First-principles data

| compound | space group | method | field gradient Vzz (Cd) [×10²¹ V/m²] | field gradient's asymmetry (Cd) | field gradient Vzz (Bi) [×10²¹ V/m²] | field gradient's asymmetry (Bi) | quadrupole coupling size (Bi) [MHz] | highest NQR line (Bi) [MHz] |
|---|---|---|---|---|---|---|---|---|
| monoclinic CdBiSb | C2/m | r²SCAN+rVV10 | 9.53 | 0.37 | 18.7 | 0.47 | 191 | 31.2 |